compound  system  theory  result
solid Rh(C6H4F3)(PMe3)(C2H4) (C6H4F3 has SMILES FC(F)(F)[c-]1cccc1)  molecular crystal, space group Pbca, 8 formula units per primitive cell  rev-vdW-DF2  average Rh–C bond length 2.229 Å; average Rh–P bond length 2.225 Å; shortest intermolecular d(F···H) 2.44 Å; shortest intermolecular d(C···H) 2.78 Å; shortest intermolecular d(F···C) 3.08 Å; shortest intermolecular d(Rh···C) 3.96 Å
solid Rh(C5Me5)(cod)  molecular crystal, space group P21/c, 4 formula units per primitive cell, hypothetical packing copied from the Co analogue  rev-vdW-DF2  average Rh–C bond length 2.192 Å; shortest intermolecular d(C···H) 2.62 Å; shortest H···H contact between neighboring molecules 2.17 Å; shortest C···C contact between neighboring molecules 3.37 Å